Calculated properties

At the harmonic transition-state theory on optB88-vdW//rev-vdW-DF2 level, the surface reaction MoN(PF3)(ads) → MoN(ads) + PF3(ads) on Mo/N-terminated β-Mo2N(001) (remark: the same calculation in rev-vdW-DF2 missed its lab check on barriers; a ligand is bound by another atom than usual; no saddle was found on the path) shows a log10 k_fwd (s⁻¹) at 200 °C of 9.7, a log10 k_fwd (s⁻¹) at 300 °C of 10.5 and a log10 k_fwd (s⁻¹) at 400 °C of 11.1.
According to harmonic transition-state theory on r2SCAN+rVV10//rev-vdW-DF2, the dissociation of adsorbed Cp2MoH2 into adsorbed CpMoH2 and Cp on the Mo(110) surface bearing 6.8 O per square nanometre (1.75 nm² cell) (remark: the same calculation in rev-vdW-DF2 missed its lab check on clean surfaces' barriers; an adsorbate's ring lies on the surface, and has nearly left its metal; may be too fast, as any rise to the separated fragments isn't counted) has a log10 k_fwd (s⁻¹) at 200 °C of 9.5, a log10 k_fwd (s⁻¹) at 300 °C of 10.2 and a log10 k_fwd (s⁻¹) at 400 °C of 10.6.
According to harmonic transition-state theory on optB88-vdW//rev-vdW-DF2, the reaction NH3* + I* → NH2* + HI* on Al/Cu-terminated θ-CuAl2(101) (remark: the same calculation in rev-vdW-DF2 missed its lab check on barriers; only an estimate, as no saddle converged) has a log₁₀(k1/s⁻¹), forward step, per site with θ = 1 for each adsorbed reactant, T = 200 °C of -2.4, a log₁₀(k1/s⁻¹), forward step, per site with θ = 1 for each adsorbed reactant, T = 300 °C of 0.2, a log₁₀(k1/s⁻¹), forward step, per site with θ = 1 for each adsorbed reactant, T = 400 °C of 2.1 and a log10 kb (s⁻¹ per site, unit coverages) at 300 °C of 10.1.
At the harmonic transition-state theory on optB88-vdW//rev-vdW-DF2 level, Ti(CH3)Cl3* + SiCl3* → Ti(CH3)Cl2* + SiCl4* on the Si/Ti-terminated C54-TiSi2(131) surface, Miller indices referred to axes a < b < c (remark: the same calculation in rev-vdW-DF2 missed its lab check on barriers; the saddle has no imaginary mode on a rigid slab) shows a log₁₀(k1/s⁻¹), forward step, per site with θ = 1 for each adsorbed reactant, T = 200 °C of -2.8, a log₁₀(k1/s⁻¹), forward step, per site with θ = 1 for each adsorbed reactant, T = 300 °C of 0.1, a log₁₀(k1/s⁻¹), forward step, per site with θ = 1 for each adsorbed reactant, T = 400 °C of 2.1 and a log10 kb (s⁻¹ per site, unit coverages) at 300 °C of 12.4.
At the harmonic transition-state theory on r2SCAN+rVV10//rev-vdW-DF2 level, the reaction Al(CH3)2ClI* → Al(CH3)2Cl* + I* on Al/Cu-terminated η2-CuAl(001) (axes b < c < a) (remark: the same calculation in rev-vdW-DF2 missed its lab check on barriers) shows a log10 k_fwd (s⁻¹) at 200 °C of 7.5, a log10 k_fwd (s⁻¹) at 300 °C of 8.4, a log10 k_fwd (s⁻¹) at 400 °C of 9.0 and a log10 kb (s⁻¹ per site, unit coverages) at 300 °C of 4.9.
At the harmonic transition-state theory on r2SCAN+rVV10//rev-vdW-DF2 level, the reaction RuCl2(CO)3* + Si* → RuCl(CO)3* + SiCl* on Ru(0001) precovered with 12.6 Si per nm² (1.59 nm² cell) (remark: the same calculation in rev-vdW-DF2 missed its lab check on clean surfaces' barriers; the surface itself rearranges; an adsorbed state may be short-lived; it may split as it lands; the layer has a lower arrangement that the search missed; the barrier may be far too high, as the path may not begin at the reactant's lowest pose; the search may have missed a lower arrangement of the layer; may be too fast, as any rise to the separated fragments isn't counted) shows a log₁₀(k1/s⁻¹), forward step, per site with θ = 1 for each adsorbed reactant, T = 200 °C of -0.5, a log₁₀(k1/s⁻¹), forward step, per site with θ = 1 for each adsorbed reactant, T = 300 °C of 1.7 and a log₁₀(k1/s⁻¹), forward step, per site with θ = 1 for each adsorbed reactant, T = 400 °C of 3.3.
At the harmonic transition-state theory on optB88-vdW//rev-vdW-DF2 level, the reaction SiH3Cl* → SiH3* + Cl* on Co/Si-terminated CoSi(100) precovered with 8.5 Cl per nm² (1.17 nm² cell) (remark: the same calculation in rev-vdW-DF2 missed its lab check on clean surfaces' barriers; the surface itself rearranges; an adsorbed state may be short-lived; the saddle has no imaginary mode on a rigid slab; the layer rearranges into a higher form than its reference, and a lower one may exist) shows a log10 k_fwd (s⁻¹) at 200 °C of -29.0, a log10 k_fwd (s⁻¹) at 300 °C of -22.2 and a log10 k_fwd (s⁻¹) at 400 °C of -17.4.
At the harmonic transition-state theory on rev-vdW-DF2 level, the reaction SiCl4* → SiCl3* + Cl* on Si-terminated CoSi2(111) precovered with 6.3 CH2CHCH2 per nm² (1.12 nm² cell) (remark: this method missed its lab check on clean surfaces' barriers; the surface itself rearranges; the barrier may be too high, as the path starts above the reactants' lowest state; the layer rearranges into a higher form than its reference, and a lower one may exist; the search may have missed a lower arrangement of the layer; the barrier may be too low, as DFT didn't follow the whole path; may be too fast, as any rise to the separated fragments isn't counted) shows a log10 k_fwd (s⁻¹) at 200 °C of -12.4, a log10 k_fwd (s⁻¹) at 300 °C of -8.0 and a log10 k_fwd (s⁻¹) at 400 °C of -4.9.
According to harmonic transition-state theory on RPBE//rev-vdW-DF2, loss of one H atom from adsorbed AlHF2 to the surface, forming AlF2* and H*, on Al-terminated NiAl(100) has a log10 k_fwd (s⁻¹) at 200 °C of 10.1, a log10 k_fwd (s⁻¹) at 300 °C of 10.6, a log10 k_fwd (s⁻¹) at 400 °C of 11.0, a log10 kb (s⁻¹ per site, unit coverages) at 300 °C of 8.6 and a log10 of the reactive sticking coefficient at 300 °C of 0.0.
According to harmonic transition-state theory on r2SCAN+rVV10//rev-vdW-DF2, the reaction TaCp(CO)2* → Ta(CO)2* + (Cp)* on N-terminated ε-TaN(10-11) (remark: the same calculation in rev-vdW-DF2 missed its lab check on barriers; a pose with a barely broken bond is lower; a much lower path may exist) has a log10 k_fwd (s⁻¹) at 200 °C of 1.5, a log10 k_fwd (s⁻¹) at 300 °C of 3.6 and a log10 k_fwd (s⁻¹) at 400 °C of 5.0.
According to harmonic transition-state theory on RPBE//rev-vdW-DF2, the reaction AlH(iPr-amd)* → AlH* + iPr-amd* on Co(0001) (iPr-amd: N,N'-diisopropylacetamidinate) has a log10 k_fwd (s⁻¹) at 200 °C of 6.1, a log10 k_fwd (s⁻¹) at 300 °C of 7.2 and a log10 k_fwd (s⁻¹) at 400 °C of 8.1.
At the harmonic transition-state theory on rev-vdW-DF2 level, the reaction MoH(Cp)* → Mo(Cp)* + H* on Mo/Si-terminated tetragonal MoSi2(110) (remark: this method missed its lab check on barriers) shows a log10 k_fwd (s⁻¹) at 200 °C of 5.9, a log10 k_fwd (s⁻¹) at 300 °C of 7.5, a log10 k_fwd (s⁻¹) at 400 °C of 8.6 and a log10 kb (s⁻¹ per site, unit coverages) at 300 °C of 13.1.
At the harmonic transition-state theory on optB88-vdW//rev-vdW-DF2 level, the loss of one Cl atom from adsorbed RhCl(PF3)2 to the Rh(111) surface, leaving Rh(PF3)2* and Cl*, at a boron precoverage of 23.5 atoms per nm² (1.57 nm² cell) (remark: the same calculation in rev-vdW-DF2 missed its lab check on clean surfaces' barriers; the surface itself rearranges; a bond is so stretched that an adsorbate may be little more than its pieces; the layer rearranges into a higher form than its reference, and a lower one may exist; it may split as it lands; the layer has a lower arrangement that the search missed; the search may have missed a lower arrangement of the layer; no saddle, and the path may rise further; may be too fast, as any rise to the separated fragments isn't counted) shows a log10 k_fwd (s⁻¹) at 200 °C of 10.3, a log10 k_fwd (s⁻¹) at 300 °C of 10.6 and a log10 k_fwd (s⁻¹) at 400 °C of 10.8.
At the harmonic transition-state theory on r2SCAN+rVV10//rev-vdW-DF2 level, the reaction Ni(iPr-dad)2* → Ni(CH3CH(CH3)NCHCHNC(CH3)CH3)(iPr-dad)* + H* on Ni/Si-terminated NiSi(111) precovered with 1.3 N(CH3)2 per nm² (1.54 nm² cell, iPr-dad: 1,4-diisopropyl-1,4-diazabutadiene) (remark: the same calculation in rev-vdW-DF2 missed its lab check on clean surfaces' barriers; may be too fast, as any rise to the separated fragments isn't counted) shows a log10 k_fwd (s⁻¹) at 200 °C of 7.4, a log10 k_fwd (s⁻¹) at 300 °C of 8.4 and a log10 k_fwd (s⁻¹) at 400 °C of 9.1.
According to harmonic transition-state theory on r2SCAN+rVV10//rev-vdW-DF2, SiHCl3* dissociation to SiCl3* + H* at the (111) surface of copper (remark: the same calculation in rev-vdW-DF2 missed its lab check on barriers) has a log10 k_fwd (s⁻¹) at 200 °C of 11.1, a log10 k_fwd (s⁻¹) at 300 °C of 11.3, a log10 k_fwd (s⁻¹) at 400 °C of 11.5, a log10 kb (s⁻¹ per site, unit coverages) at 300 °C of 4.2 and a log10 of the reactive sticking coefficient at 300 °C of -0.6.
According to harmonic transition-state theory on rev-vdW-DF2, the reaction Hf(CH3)(NH3)Cp2* → Hf(CH3)Cp2* + NH3* on Hf/N-terminated HfN(100) (remark: this method missed its lab check on barriers) has a log10 k_fwd (s⁻¹) at 200 °C of 8.4, a log10 k_fwd (s⁻¹) at 300 °C of 9.3, a log10 k_fwd (s⁻¹) at 400 °C of 10.0 and a log10 kb (s⁻¹ per site, unit coverages) at 300 °C of -1.9.
At the harmonic transition-state theory on RPBE//rev-vdW-DF2 level, the dissociation of adsorbed Ir(cod)(Cp) into adsorbed Ir(cyclo[CCHCHCHCH])(cod) and adsorbed H on Ir(211) (cod: 1,5-cyclooctadiene) (remark: an adsorbate's ring lies on the surface, and has nearly left its metal; the barrier may be far too high, as the path may not begin at the reactant's lowest pose; DFT didn't follow the whole path) shows a log10 k_fwd (s⁻¹) at 200 °C of 0.0, a log10 k_fwd (s⁻¹) at 300 °C of 2.1, a log10 k_fwd (s⁻¹) at 400 °C of 3.7 and a log10 kb (s⁻¹ per site, unit coverages) at 300 °C of -10.6.
At the harmonic transition-state theory on optB88-vdW//rev-vdW-DF2 level, the reaction Si3H8* → SiH3SiH2* + SiH3* on Si-terminated MnP-type RhSi(011) (axes b < a < c) precovered with 10.1 F per nm² (1.58 nm² cell) (remark: the same calculation in rev-vdW-DF2 missed its lab check on clean surfaces' barriers; the surface itself rearranges; the layer rearranges into a lower form than its reference; the layer has a lower arrangement that the search missed; counts from the reactant's rearranged layer; the top may be too high, as its layer is in a higher form than the reactant's; may include a further rebuilding of the surface; only an estimate, as no saddle converged) shows a log10 k_fwd (s⁻¹) at 200 °C of -3.0, a log10 k_fwd (s⁻¹) at 300 °C of -0.1 and a log10 k_fwd (s⁻¹) at 400 °C of 1.9.
According to harmonic transition-state theory on r2SCAN+rVV10//rev-vdW-DF2, the reaction Ni(tmeda)Cl* → NiCl* + tmeda* on Ni(111) (tmeda: tetramethylethylenediamine) (remark: the same calculation in rev-vdW-DF2 missed its lab check on barriers; only an estimate, as no saddle converged) has a log10 k_fwd (s⁻¹) at 200 °C of -0.4, a log10 k_fwd (s⁻¹) at 300 °C of 1.9, a log10 k_fwd (s⁻¹) at 400 °C of 3.6 and a log10 kb (s⁻¹ per site, unit coverages) at 300 °C of 9.5.
At the harmonic transition-state theory on optB88-vdW//rev-vdW-DF2 level, the reaction CO* → C* + O* on Si-terminated Mo3Si(110) precovered with 3.0 CO per nm² (1.35 nm² cell) (remark: the same calculation in rev-vdW-DF2 missed its lab check on clean surfaces' barriers) shows a log10 k_fwd (s⁻¹) at 200 °C of -7.5, a log10 k_fwd (s⁻¹) at 300 °C of -4.1, a log10 k_fwd (s⁻¹) at 400 °C of -1.7 and a log10 kb (s⁻¹ per site, unit coverages) at 300 °C of 1.2.
According to harmonic transition-state theory on rev-vdW-DF2, the reaction SiH3N(CH3)2* → N(CH3)2* + SiH3* on Si-terminated NiSi2(111) precovered with 8.7 Cl per nm² (1.15 nm² cell) (remark: this method missed its lab check on clean surfaces' barriers; the surface itself rearranges; may be too fast, as any rise to the separated fragments isn't counted) has a log10 k_fwd (s⁻¹) at 200 °C of -23.3, a log10 k_fwd (s⁻¹) at 300 °C of -17.5, a log10 k_fwd (s⁻¹) at 400 °C of -13.5 and a log10 of the reactive sticking coefficient at 300 °C, neglecting site blocking by the layer of -30.7.
At the harmonic transition-state theory on r2SCAN+rVV10//rev-vdW-DF2 level, the reaction Al(CH3)(Cp)* → Al(CH3)* + (Cp)* on Al/Co-terminated CoAl(110) (remark: the same calculation in rev-vdW-DF2 missed its lab check on barriers; an adsorbate's ring lies on the surface, and has nearly left its metal; the energy of spin polarization is rev-vdW-DF2's; the slab's lower magnetic state isn't used) shows a log10 k_fwd (s⁻¹) at 200 °C of 6.7, a log10 k_fwd (s⁻¹) at 300 °C of 7.9 and a log10 k_fwd (s⁻¹) at 400 °C of 8.7.
At the harmonic transition-state theory on rev-vdW-DF2 level, the reaction Ru(chd)(CO)2* → Ru(CO)2* + chd* on Al/Ru-terminated RuAl(110) (chd: 1,3-cyclohexadiene) (remark: this method missed its lab check on barriers; DFT didn't follow the whole path) shows a log10 k_fwd (s⁻¹) at 200 °C of 1.6, a log10 k_fwd (s⁻¹) at 300 °C of 3.7, a log10 k_fwd (s⁻¹) at 400 °C of 5.1 and a log10 kb (s⁻¹ per site, unit coverages) at 300 °C of 4.4.
At the harmonic transition-state theory on rev-vdW-DF2 level, the reaction Hf(MeCp)2* → Hf(MeCp)* + (MeCp)* on Si-terminated HfSi(210) (axes b < c < a) (remark: this method missed its lab check on barriers) shows a log10 k_fwd (s⁻¹) at 200 °C of 4.5, a log10 k_fwd (s⁻¹) at 300 °C of 6.0, a log10 k_fwd (s⁻¹) at 400 °C of 7.1 and a log10 kb (s⁻¹ per site, unit coverages) at 300 °C of 3.7.